Computed values

We ran r2SCAN meta-GGA on Au8Rh in I4/mmm, no. 139 (uniaxial [001] strain of +1.5%) and found that its atomic volume is 17.1 Å³/atom.